Calculated properties

## CdHgAsI (R3m, rhombohedral), biaxially strained by -3% in the (0001) plane, cell otherwise fixed
DFT-PBE results
theoretical bandgap energy: 0.00 eV

## CrMn2GaN (P4/mmm, tetragonal)
DFT-r2SCAN results
remark: doubtful
theoretical bandgap energy: 0.00 eV

## Cs2LiSbI6 (Fm-3m, cubic), (001) biaxial strain, ε = -0.75%
HSE06@PBE results
theoretical bandgap energy: 2.21 eV

## magnesium metasilicate (MgSiO3) (C2/m, monoclinic)
HSE06@PBE results
theoretical bandgap energy: 6.56 eV
experimental value: MgSiO3 (enstatite, Pbca): band gap = 8.8 eV (300 K, normal-incidence specular reflectance)

## ScLuF6 (P2/m, monoclinic)
PBE0 results
theoretical bandgap energy: 8.67 eV

## CaMnS2 (I4_1/amd, tetragonal)
DFT-PBE results
theoretical bandgap energy: 0.92 eV

## Te2MoS9 (Cmmm, orthorhombic)
DFT-PBE results
theoretical bandgap energy: 0.00 eV

## As4P3Cl3 (Pc), +2.25% biaxial strain in the (001) plane, other dimensions held
HSE06@PBE results
theoretical bandgap energy: 1.22 eV

## aluminum nitride (AlN) (P-6m2, hexagonal)
DFT-HSE06 results
theoretical bandgap energy: 1.18 eV
experimental value: AlN (adamantine, P63mc): band gap = 6.2 eV (300 K)

## ordered WSe0.5Te1.5 (P3m1, trigonal)
HSEsol results
theoretical bandgap energy: 1.13 eV

## Nb2MnSi6 (C222), +3% biaxial strain in the (001) plane, other dimensions held
DFT-PBE results
theoretical bandgap energy: 0.00 eV

## Ga3AsP2O12 (C2, monoclinic), (001) biaxial strain, ε = +1.6%
DFT (LDA) results
theoretical bandgap energy: 3.78 eV

## wurtzite beryllium oxide, +0.8% axial strain in the [0001] direction
GW (G₀W₀@LDA) results
theoretical bandgap energy: 10.64 eV
experimental value: unstrained BeO (P63mc): band gap = 10.4 eV

## WReS4 (P-6m2), at 1 GPa
rVV10 results
theoretical bandgap energy: 0.00 eV

## Mn2AlSb (P2_1, monoclinic), +2% axial strain in the [001] direction
DFT-PBEsol results
theoretical bandgap energy: 0.00 eV

## CoAu2Cu (C2/m, monoclinic), 12 GPa
DFT-PBEsol results
theoretical bandgap energy: 0.00 eV

## hexagonal diamond Si (P63/mmc), -2.25% biaxial strain in the (0001) plane, other dimensions held
DFT-r2SCAN results
theoretical bandgap energy: 0.58 eV
experimental value: unstrained Si (4H, P63/mmc): optical gap = 1.2 eV (single crystal)

## TiSi2O6 (C2, monoclinic)
DFT-HSE06 results
theoretical bandgap energy: 6.04 eV

## Pb3SeO6 (Cmcm, orthorhombic), 6 GPa
HSE06@PBE results
theoretical bandgap energy: 2.67 eV

## silica (SiO2) (C2/c, monoclinic), (001) biaxial strain, ε = -0.75%
r2SCAN+D3(BJ) results
theoretical bandgap energy: 6.18 eV
experimental value: unstrained SiO2 (phase not stated): band gap = 9.0 eV (indirect)

## AlBNAs (P-6m2, hexagonal), (0001) biaxial strain, ε = +0.5%
HSE06@PBE results
theoretical bandgap energy: 1.03 eV

## monoclinic HfO2 (P21/c), +3% biaxial strain in the (001) plane
HSE06@PBE results
theoretical bandgap energy: 5.78 eV
experimental value: unstrained HfO2 (monoclinic, P21/c): band gap = 5.8 eV

## FeNiTe2 (P-3m1, trigonal), (10-10) biaxial strain, ε = -1.5%
DFT-PBEsol results
theoretical bandgap energy: 0.00 eV

## PbSnNF, two-dimensional structure
DFT-PBE results
theoretical bandgap energy: 0.17 eV

## ordered Ge0.5Si0.5O2 (P2, monoclinic)
mBJ results
theoretical bandgap energy: 6.92 eV

## ordered FeSe0.5Te0.5, two-dimensional structure
DFT-r2SCAN results
theoretical bandgap energy: 0.00 eV

## Nb2RuIrO8 (Cmmm, orthorhombic), -1.5% axial strain in the [010] direction
DFT-PBE results
theoretical bandgap energy: 0.00 eV

## Na2PdI6 (I4/mmm, tetragonal)
DFT-HSE06 results
theoretical bandgap energy: 0.66 eV

## AlBP2 (P-4m2, tetragonal)
HSEsol results
theoretical bandgap energy: 1.34 eV

## Mo3Fe3AlGe (Pm, monoclinic), (010) biaxial strain, ε = +2.4%
DFT-PBE results
theoretical bandgap energy: 0.00 eV

## ScSnSe2I (I-4m2, tetragonal)
HSEsol results
theoretical bandgap energy: 0.86 eV

## germania (GeO2) (P6_222, hexagonal), with the lattice vectors of TiO2
DFT-r2SCAN results
theoretical bandgap energy: 1.86 eV
experimental value: unstrained GeO2 (amorphous): optical gap = 5.63 eV